Formula	System	Theory	Remark	Result
hydroxylated α-cristobalite SiO2(101) with 4.9 single silanols per nm²	reaction O-Zr(NMe2)3* → O-Zr(NMe2)(NMeCH2)* + HNMe2 (hydrogen transfer between ligands; following O-H* + Zr(NMe2)4 → O-Zr(NMe2)3* + HNMe2; the grafted Zr is bonded to one O and one OH of the surface), 1.63 nm² cell	transition-state theory on ωB97M-V//r2SCAN+rVV10	not checked against measurements; a lower path may exist	log10(k/s⁻¹) at 100 °C -6.3; log10(k/s⁻¹) at 200 °C -2.4; log10(k/s⁻¹) at 300 °C 0.2; log10(k/s⁻¹) at 400 °C 2.0
Si(100)-(2×1), with one H on each dimer atom	reaction Si-H* + SiCl4 → Si-SiCl3* + HCl (ligand exchange on a hydrogen-ended surface), 1.18 nm² cell	transition-state theory on r2SCAN+rVV10	not checked against measurements	log10 of the rate constant in s⁻¹ from the adsorbed state at 300 °C -4.4; log10 of the rate constant in s⁻¹ from the adsorbed state at 400 °C -1.8
clean 2×1 surface of pseudomorphic Si0.5Ge0.5(001) with the Si in-plane lattice parameter (in-plane strain −2.0%)	reaction SiH3CH3(g) → SiH2CH3* + H* (dissociative adsorption) at the two atoms of one dimer (bare Ge and bare Ge), 2.36 nm² cell	transition-state theory on HSE06-D3(BJ)//r2SCAN+rVV10	r2SCAN+rVV10 missed its lab check on barriers; one random arrangement of the alloy	log10 of the rate constant in s⁻¹ from the adsorbed state at 800 °C 9.6; log10 of the rate constant in s⁻¹ from the adsorbed state at 1000 °C 10.1